DFT results

compound, functional, remark, result
pseudomorphic V film on monolayer MoS2, rev-vdW-DF2, the same calculation in r2SCAN+rVV10 missed its lab check on wetting, "energy per atom to add monolayer 1 from the unstrained bulk metal (negative if it wets) 1.57 eV; energy per atom to add monolayer 2 from the unstrained bulk metal 0.28 eV; energy per atom to add monolayer 3 from the unstrained bulk metal 0.46 eV; change in surface energy from the first monolayer, against the bulk metal 2.88 J/m²"
coherently strained Ir on Nb(110), r2SCAN+rVV10, this method missed its lab check on wetting, "energy per atom to add monolayer 1 from the unstrained bulk metal (negative if it wets) -0.25 eV; energy per atom to add monolayer 2 from the unstrained bulk metal 0.80 eV; energy per atom to add monolayer 3 from the unstrained bulk metal 0.40 eV; change in surface energy from the first monolayer, against the bulk metal -0.52 J/m²; binding energy per atom of the first monolayer against free atoms (positive if bound) 7.83 eV; energy per atom to bury the first monolayer under the substrate's top layer -0.14 eV"
coherently strained Ir on Ti(0001), r2SCAN+rVV10, this method missed its lab check on wetting; the slab's magnetism may be an artefact, "energy per atom to add monolayer 1 from the unstrained bulk metal (negative if it wets) -0.83 eV; energy per atom to add monolayer 2 from the unstrained bulk metal 1.11 eV; energy per atom to add monolayer 3 from the unstrained bulk metal 0.36 eV; change in surface energy from the first monolayer, against the bulk metal -1.79 J/m²; binding energy per atom of the first monolayer against free atoms (positive if bound) 8.41 eV; energy per atom to bury the first monolayer under the substrate's top layer -0.09 eV"
coherently strained Al on Hf(0001), PBEsol, the same calculation in r2SCAN+rVV10 missed its lab check on wetting, "energy per atom to add monolayer 1 from the unstrained bulk metal (negative if it wets) -0.53 eV; energy per atom to add monolayer 2 from the unstrained bulk metal 0.07 eV; energy per atom to add monolayer 3 from the unstrained bulk metal 0.04 eV; change in surface energy from the first monolayer, against the bulk metal -0.98 J/m²; binding energy per atom of the first monolayer against free atoms (positive if bound) 4.34 eV; energy per atom to bury the first monolayer under the substrate's top layer 0.29 eV"